DFT results

O interstitial near SiO2 on both polar faces of Al0.25Ga0.75N, 0.4 Å into the amorphous SiO2 from interface 2, the N face, (000-1), of Al0.25Ga0.75N against SiO2, bonded to 1 N + 1 Si at charge +1, bonded to 1 Al + 1 Ga + 1 Si at charge -2 / TASK (remark: one site in one model; includes a wider rearrangement of the stack; the same calculation in HSE06 missed its lab check) / E(+1/0) − EV, with EV of Al0.25Ga0.75N: 1.25 eV
vacant N site near the interface of Si3N4 on both polar faces of Al0.25Ga0.75N, d = 1.4 Å from interface 1 on the Al0.25Ga0.75N side, metal-polar Al0.25Ga0.75N (0001) contacting Si3N4, 4×Ga coordination / HSE06 (remark: one site in one model; a metastable level; this method missed its lab check) / E(+3/+2) − EV, with EV of Al0.25Ga0.75N: 0.74 eV / (+3/+2) charge transition level below the CBM of Al0.25Ga0.75N: 2.98 eV / ε(+3/+2) − E_VBM, a-Si3N4: -0.01 eV / energy from the +3/+2 transition level up to the amorphous Si3N4 CBM: 4.45 eV / E(+2/+1) − EV, with EV of Al0.25Ga0.75N: 0.55 eV / (+2/+1) charge transition level below the CBM of Al0.25Ga0.75N: 3.17 eV